- Zr6PtSe2 (P-62m): r²SCAN enthalpy of formation -0.93 eV atom⁻¹
- ordered Sr0.5Ca1.5CuO3 (Cm, monoclinic): r²SCAN enthalpy of formation -2.38 eV atom⁻¹
- Ti2IrPtCu2In2 (P-4m2, tetragonal): r²SCAN enthalpy of formation -0.47 eV atom⁻¹
- Y3Mg3RhPtCu (P-6, hexagonal): r²SCAN enthalpy of formation -0.63 eV atom⁻¹
- Na4Cd3(CO3)4(OH)2 (P21/c, monoclinic): r2SCAN+rVV10 enthalpy of formation -1.65 eV atom⁻¹
- BaIr2Al9 (P6/mmm, hexagonal): r²SCAN enthalpy of formation -0.62 eV atom⁻¹
- FeP2TeO8 (P-1, triclinic): r2SCAN+U enthalpy of formation -1.99 eV atom⁻¹
- Mg8SnBi2 (C2/m, monoclinic): r²SCAN enthalpy of formation -0.11 eV atom⁻¹